Computed values

| compound | system | theory | remark | result |
|---|---|---|---|---|
| gallium zinc oxide (amorphous, 1 Ga per 2 Zn) | Zn atom (bonded to 4 O; 2.59 Å from the defect) at interstitial H (charge +1; as a hydroxyl; nearest metals Zn at 2.4 Å, Zn at 2.5 Å, Zn at 2.6 Å, Zn at 3.2 Å and Zn at 3.2 Å) | DFT-r2SCAN | such values missed their lab check; a learned potential made the glass | nuclear quadrupole coupling constant C_Q of ⁶⁷Zn 24.3 MHz; η$_Q$ 0.41 |
| indium zinc oxide (amorphous, 1 In per 2 Zn) | Zn atom (bonded to 4 O at 1.92 to 2.04 Å), non-defective cell, melt-quench realization 5 | DFT-r2SCAN | such values missed their lab check; a learned potential made the glass | nuclear quadrupole coupling constant C_Q of ⁶⁷Zn 19.5 MHz; η$_Q$ 0.70 |
| amorphous Ga-Zn oxide (Ga:Zn = 1:5) | Zn atom (bonded to 4 O; 3.67 Å from the defect) at interstitial H (charge -1; as H on metal; nearest metals Zn at 1.8 Å, Zn at 1.8 Å, Zn at 2.6 Å, Zn at 2.8 Å and Zn at 2.8 Å) | HSE06 on r2SCAN geometries | such values missed their lab check; a learned potential made the glass; usually not the lowest form at this charge | nuclear quadrupole coupling constant C_Q of ⁶⁷Zn -19.5 MHz |
| amorphous In-Ga-Zn-O (In:Ga:Zn = 2:3:1) | Zn atom (bonded to 5 O at 2.03 to 2.14 Å), non-defective cell, melt-quench realization 7 | DFT-r2SCAN | such values missed their lab check; a learned potential made the glass | nuclear quadrupole coupling constant C_Q of ⁶⁷Zn 9.6 MHz; η$_Q$ 0.86 |
| gallium zinc oxide (amorphous, 1 Ga per 1 Zn) | Zn atom (with a share of the trapped electrons; neighbours O at 1.92, 2.22 and 2.30 Å; nearest metal Zn at 2.39 Å; 1.66 Å from the defect) at an O vacancy holding one H (charge -1; as H on metal; the missing O was bonded to 1 Ga and 3 Zn; nearest metals Zn at 1.7 Å, Ga at 1.7 Å, Zn at 1.8 Å, Zn at 2.1 Å and Zn at 3.7 Å) | HSE06 on r2SCAN geometries | such values missed their lab check; a learned potential made the glass; it may ionize in a larger cell; metals trap two of the electrons | nuclear quadrupole coupling constant C_Q of ⁶⁷Zn -35.6 MHz; η$_Q$ 0.28 |
| indium zinc oxide (amorphous, 1 In per 3 Zn) | Zn atom (bonded to 4 O; 3.73 Å from the defect) at an O vacancy holding two H (charge 0; as two H on metals; the missing O was bonded to 4 Zn; nearest metals Zn at 1.7 Å, Zn at 2.0 Å, Zn at 2.5 Å, Zn at 3.1 Å and Zn at 3.4 Å) | DFT-r2SCAN | such values missed their lab check; a learned potential made the glass; includes a lasting rearrangement of the glass | nuclear quadrupole coupling constant C_Q of ⁶⁷Zn -11.2 MHz; η$_Q$ 0.80 |
| non-crystalline InGaZnO$_4$ formed by cooling at 270 kelvin per picosecond | Zn atom (neighbours O at 2.00, 2.01 and 2.02 Å; H at 1.68 Å; nearest metal Zn at 3.05 Å; 1.68 Å from the defect) at two interstitial H from a split H2 (charge 0; as one H on metal and a hydroxyl; the metals nearest to either H are Zn at 1.7 Å, In at 2.1 Å, Zn at 2.5 Å, Zn at 2.5 Å and In at 2.7 Å) | DFT-r2SCAN | such values missed their lab check; a learned potential made the glass | nuclear quadrupole coupling constant C_Q of ⁶⁷Zn -6.7 MHz; η$_Q$ 0.13 |
| indium zinc oxide (amorphous, 1 In per 5 Zn) | Zn atom (bonded to 4 O; 3.98 Å from the defect) at an O vacancy holding two H (charge 0; as two H on metals; the missing O was bonded to 4 Zn; nearest metals Zn at 1.9 Å, Zn at 1.9 Å, Zn at 2.3 Å, Zn at 2.4 Å and Zn at 3.1 Å) | LAK on r2SCAN geometries | such values missed their lab check; a learned potential made the glass | nuclear quadrupole coupling constant C_Q of ⁶⁷Zn 22.4 MHz |
| gallium zinc oxide (amorphous, 5 Ga per 1 Zn) | Zn atom (bonded to 4 O; 2.95 Å from the defect) at interstitial H (charge -1; as a hydroxyl; nearest metals Ga at 2.3 Å, Ga at 2.3 Å, Zn at 3.0 Å, Ga at 3.0 Å and Ga at 3.1 Å) | LAK on r2SCAN geometries | such values missed their lab check; a learned potential made the glass; the structure isn't a minimum in HSE06; metals trap two of the electrons | nuclear quadrupole coupling constant C_Q of ⁶⁷Zn 24.0 MHz |
| amorphous In-Ga-Zn-O (In:Ga:Zn = 2:1:3) | Zn atom (bonded to 5 O; 2.98 Å from the defect) at interstitial H (charge -1; as H on metal; nearest metals Zn at 1.7 Å, Ga at 1.8 Å, In at 2.6 Å, Ga at 3.0 Å and Zn at 3.0 Å) | DFT-r2SCAN | such values missed their lab check; a learned potential made the glass; usually not the lowest form at this charge | nuclear quadrupole coupling constant C_Q of ⁶⁷Zn 11.7 MHz; η$_Q$ 0.24 |
| gallium zinc oxide (amorphous, 2 Ga per 1 Zn) | Zn atom (bonded to 4 O; 2.63 Å from the defect) at an O vacancy with one H 4.1 Å away (charge -1; as H on metal; the missing O was bonded to 2 Ga and 1 Zn; the metals nearest to the vacant site are Zn at 1.3 Å, Ga at 1.4 Å, Ga at 2.5 Å, Ga at 3.3 Å and Ga at 3.7 Å) | HSE06 on r2SCAN geometries | such values missed their lab check; a learned potential made the glass; metals trap two of the electrons; includes a lasting rearrangement of the glass | nuclear quadrupole coupling constant C_Q of ⁶⁷Zn 13.5 MHz |
| indium zinc oxide (amorphous, 2 In per 1 Zn) | Zn atom (neighbours O at 1.92, 1.95, 1.97 and 2.13 Å; nearest metal Zn at 2.69 Å; 2.83 Å from the defect) at interstitial H (charge +1; as a hydroxyl; nearest metals In at 2.7 Å, In at 2.8 Å, Zn at 2.8 Å, In at 2.9 Å and In at 3.1 Å) | LAK on r2SCAN geometries | such values missed their lab check; a learned potential made the glass | nuclear quadrupole coupling constant C_Q of ⁶⁷Zn 35.9 MHz; η$_Q$ 0.47 |
| amorphous In-Ga-Zn-O (In:Ga:Zn = 1:3:6) | Zn atom (bonded to 3 O and 1 H; to 4 O without the defect; 1.68 Å from the defect) at an O vacancy holding one H (charge +1; as H on metal; the missing O was bonded to 4 Zn; nearest metals Zn at 2.0 Å, Zn at 2.0 Å, Zn at 2.9 Å, Zn at 2.9 Å and Zn at 3.3 Å) | DFT-r2SCAN | such values missed their lab check; a learned potential made the glass | nuclear quadrupole coupling constant C_Q of ⁶⁷Zn 19.6 MHz; η$_Q$ 0.25 |
| indium zinc oxide (amorphous, 1 In per 1 Zn) | Zn atom (bonded to 4 O at 1.92 to 2.07 Å), non-defective cell, melt-quench realization 5 | DFT-r2SCAN | such values missed their lab check; a learned potential made the glass; the sign means little, as η is near 1 | nuclear quadrupole coupling constant C_Q of ⁶⁷Zn -17.9 MHz; η$_Q$ 0.98 |